We ran PBEsol with the coupling to phonons on Ti$_{2}$CBr$_{2}$ in P$\bar{3}$m1 and found that its Sommerfeld coefficient is 3.20 mJ/(mol K²).
We ran DFT (r2SCAN) on cesium bromate in R3m and found that its ε$_{∞}$ is 2.72, its minimum optical phonon frequency at q = 0 is 75 cm^-1, its highest zone-centre phonon wavenumber with the longitudinal-optical (LO) correction is 832 cm^-1 and its mean infrared-active phonon frequency is 94 cm^-1.
We ran r²SCAN+rVV10 on ThLuSb$_{2}$Te$_{2}$ in P4mm and found that its spectral width of the hyperbolic region is 0.89 eV, its C* is 8, its color coordinate L* is 66, its redness (a*) is 3, its CIELAB yellow-blue coordinate b* is -7 and its minimum ħω_p over polarizations is 0.81 eV.
We ran hybrid DFT (HSE06) on K2NiF4-type calcium orthogermanate and found that its calculated minimum direct energy gap is 5.61 eV.